DFT results

Formula; Case; Theory; μn (directional avg., T = 300 K) [cm²/(V s)]; Average electron mobility in the strained plane at 300 K [cm²/(V s)]; Electron mobility perpendicular to the strained plane at 300 K [cm²/(V s)]; μp at 300 K (isotropic average) [cm²/(V s)]; μp (∥ strained plane, avg., 300 K) [cm²/(V s)]; out-of-plane hole mobility at 300 K (normal to the strain plane) [cm²/(V s)]; expt.
zincblende GaP; -1.2% equibiaxial strain in (001); PBEsol on HSE06 bands + SOC; 362.9; 294.3; 500.2; 353.8; 367.8; 325.6; "unstrained GaP (F-43m): electron mobility 190 cm²/(V s) (300 K, Hall mobility, highest experimental value); unstrained GaP (sphalerite, F-43m): hole mobility 150 cm²/(V s) (293 K)"